Calculated properties

formula	space group	theory	result
RbY2CuS4	Cmcm	r2SCAN meta-GGA	mean net atomic charge of Rb from Bader analysis 0.81 e; mean net atomic charge of Y from Bader analysis 2.02 e; mean net atomic charge of Cu from Bader analysis 0.45 e; mean net atomic charge of S from Bader analysis -1.33 e
HfTaNiSi2	C2/m	r2SCAN meta-GGA	mean net atomic charge of Hf from Bader analysis 1.57 e; mean net atomic charge of Ta from Bader analysis 0.99 e; mean net atomic charge of Ni from Bader analysis -0.99 e; mean net atomic charge of Si from Bader analysis -0.79 e
ordered W0.5Mo0.5Mn2	F-43m	r2SCAN meta-GGA	mean net atomic charge of W from Bader analysis -0.08 e; mean net atomic charge of Mo from Bader analysis 0.19 e; mean net atomic charge of Mn from Bader analysis -0.03 e
Ca2Au4Al3Ge	P-4m2	r2SCAN meta-GGA	mean net atomic charge of Ca from Bader analysis 1.45 e; mean net atomic charge of Au from Bader analysis -1.96 e; mean net atomic charge of Al from Bader analysis 1.66 e; mean net atomic charge of Ge from Bader analysis 0.00 e
C7H12N4O5	P2_1	r2SCAN+rVV10	mean net atomic charge of C from Bader analysis 0.69 e; mean net atomic charge of H from Bader analysis 0.24 e; mean net atomic charge of O from Bader analysis -1.19 e; mean net atomic charge of N from Bader analysis -0.44 e
Pd9SnBi2	P4/mmm	r2SCAN meta-GGA	mean net atomic charge of Pd from Bader analysis -0.24 e; mean net atomic charge of Sn from Bader analysis 0.86 e; mean net atomic charge of Bi from Bader analysis 0.65 e
C15H17N5O2	P-1	r2SCAN+rVV10	mean net atomic charge of C from Bader analysis 0.37 e; mean net atomic charge of H from Bader analysis 0.05 e; mean net atomic charge of O from Bader analysis -1.20 e; mean net atomic charge of N from Bader analysis -0.82 e
Ca2Ni3Ga2	C2/m	r2SCAN meta-GGA	mean net atomic charge of Ca from Bader analysis 1.33 e; mean net atomic charge of Ni from Bader analysis -0.66 e; mean net atomic charge of Ga from Bader analysis -0.34 e
TaRhGe	F-43m	r2SCAN meta-GGA	mean net atomic charge of Ta from Bader analysis 1.52 e; mean net atomic charge of Rh from Bader analysis -1.31 e; mean net atomic charge of Ge from Bader analysis -0.21 e
In2CrS4	Imma	r2SCAN meta-GGA	mean net atomic charge of In from Bader analysis 1.38 e; mean net atomic charge of Cr from Bader analysis 1.29 e; mean net atomic charge of S from Bader analysis -1.01 e
Ba3RuO7	P4/mbm	r2SCAN meta-GGA	mean net atomic charge of Ba from Bader analysis 1.61 e; mean net atomic charge of Ru from Bader analysis 2.47 e; mean net atomic charge of O from Bader analysis -1.04 e
CaCdCl4	P2/m	r2SCAN+rVV10	mean net atomic charge of Ca from Bader analysis 1.59 e; mean net atomic charge of Cd from Bader analysis 1.22 e; mean net atomic charge of Cl from Bader analysis -0.70 e
La4Rh3Ga16	P4/mmm	r2SCAN meta-GGA	mean net atomic charge of La from Bader analysis 1.32 e; mean net atomic charge of Rh from Bader analysis -0.98 e; mean net atomic charge of Ga from Bader analysis -0.14 e
PbMgSn2Br8	P2/m	r2SCAN+rVV10	mean net atomic charge of Pb from Bader analysis 1.22 e; mean net atomic charge of Mg from Bader analysis 1.72 e; mean net atomic charge of Sn from Bader analysis 1.22 e; mean net atomic charge of Br from Bader analysis -0.67 e
LaAuZn3	Cmcm	r2SCAN meta-GGA	mean net atomic charge of La from Bader analysis 1.60 e; mean net atomic charge of Au from Bader analysis -1.17 e; mean net atomic charge of Zn from Bader analysis -0.14 e
FeNi2ZnC	P4/mmm	r2SCAN meta-GGA	mean net atomic charge of Fe from Bader analysis 0.57 e; mean net atomic charge of Ni from Bader analysis 0.18 e; mean net atomic charge of Zn from Bader analysis 0.25 e; mean net atomic charge of C from Bader analysis -1.19 e
K4InPu3O12	P-1	r2SCAN+U	mean net atomic charge of K from Bader analysis 0.85 e; mean net atomic charge of In from Bader analysis 1.99 e; mean net atomic charge of Pu from Bader analysis 2.66 e; mean net atomic charge of O from Bader analysis -1.12 e
V4O5F7	P1	r2SCAN+U	mean net atomic charge of V from Bader analysis 2.34 e; mean net atomic charge of O from Bader analysis -0.88 e; mean net atomic charge of F from Bader analysis -0.70 e
Pd2Pt2P	Ccc2	r2SCAN meta-GGA	mean net atomic charge of Pd from Bader analysis 0.06 e; mean net atomic charge of Pt from Bader analysis -0.19 e; mean net atomic charge of P from Bader analysis 0.25 e
dinickel boride	I4/mcm	r2SCAN meta-GGA	mean net atomic charge of Ni from Bader analysis 0.10 e; mean net atomic charge of B from Bader analysis -0.20 e
ZnNiTiO(PO4)2	Pnma	r2SCAN+U	mean net atomic charge of Zn from Bader analysis 1.46 e; mean net atomic charge of Ni from Bader analysis 1.43 e; mean net atomic charge of Ti from Bader analysis 2.39 e; mean net atomic charge of P from Bader analysis 3.88 e; mean net atomic charge of O from Bader analysis -1.45 e
C8H4CuN4NiS4	P4_2/mmc	r2SCAN+rVV10	mean net atomic charge of Cu from Bader analysis 1.07 e; mean net atomic charge of Ni from Bader analysis 0.56 e; mean net atomic charge of C from Bader analysis 0.43 e; mean net atomic charge of N from Bader analysis -1.30 e; mean net atomic charge of H from Bader analysis 0.12 e; mean net atomic charge of S from Bader analysis -0.08 e
Ti5TaN6	C2/m	r2SCAN meta-GGA	mean net atomic charge of Ti from Bader analysis 1.80 e; mean net atomic charge of Ta from Bader analysis 2.15 e; mean net atomic charge of N from Bader analysis -1.86 e
Ca2Ir2ZnGe3	Cm	r2SCAN meta-GGA	mean net atomic charge of Ca from Bader analysis 1.40 e; mean net atomic charge of Ir from Bader analysis -1.36 e; mean net atomic charge of Zn from Bader analysis 0.11 e; mean net atomic charge of Ge from Bader analysis -0.06 e